First-principles data

(112̄0) UPt surface (space group R3̄m, rhombohedral), thickness t = 5.7 Å
functional: PBEsol+SOC
work function: 3.71 eV